According to r2SCAN with HSE06 band edges, HfGa2 on c-BN(001) (remark: this method failed its lab check) has an electron barrier of 3.22 eV and a hole barrier of 2.56 eV.
According to r2SCAN with HSE06 band edges, ScIr on AlGaN2(0001) (remark: this method failed its lab check) has an electron barrier of 1.66 eV and a hole barrier of 2.53 eV.